DFT results

Mg3Ag3Zn2Ga [P-62m] by r²SCAN -> wavelength of the reflectance dip 620 nm, reflectivity at the dip wavelength 67 %
Co2PdPt3 [P4/mmm] by r²SCAN -> optical reflectivity R at 450 nm 65 %, optical reflectivity R at 550 nm 69 %, optical reflectivity R at 633 nm 70 %, optical reflectivity R at 650 nm 71 %
CaNiPd [Imma, no. 74] by r²SCAN -> bandwidth of hyperbolic dispersion 0.00 eV, average interband ε₂ between 800 and 2500 nm 39
K2Zn(SO4)2 [P21/c] by r²SCAN -> dNN(S–O) 1.46 angstrom, dNN(Zn–O) 1.99 angstrom, dNN(K–O) 2.65 angstrom
RbHoTe2 [R-3m] by r2SCAN+rVV10 -> energy separation ΔE to the next valence band 0.00 eV
V2Pd8Ga [C2/m, no. 12] by r²SCAN -> magnitude of CQ(Ga) 14.5 MHz, maximum gallium nuclear quadrupole resonance (NQR) frequency 7.56 MHz
YMgInGe2 [P3m1, no. 156] by r²SCAN -> ε2^inter(3 eV) 21, ε2^inter(5 eV) 8.4
Ti6FeP2 [P-62m, no. 189] by r²SCAN -> formation energy per atom -0.77 eV atom⁻¹